Simulation summary

Crystal; System; Theory; Remark; Binding energy (positive if bound) relative to interstitial F 5.2 Å into the amorphous Al2O3 (Fermi level at the VBM of bixbyite In2O3) [eV]; Binding energy (positive if bound) relative to interstitial F 5.2 Å into the amorphous Al2O3 (Fermi level at mid-gap of bixbyite In2O3) [eV]; Binding energy (positive if bound) relative to interstitial F 5.2 Å into the amorphous Al2O3 (Fermi level at the CBM of bixbyite In2O3) [eV]
O vacancy with one extra F atom near the interface between (001)-oriented bixbyite In₂O₃ and an amorphous Al₂O₃ overlayer; 1.9 Å into the amorphous Al2O3 from interface 1; hybrid DFT (HSE06); "one site in one model; includes a wider rearrangement of the stack; a lower structure may be missing; not checked against measurements"; -0.30; 1.05; 1.05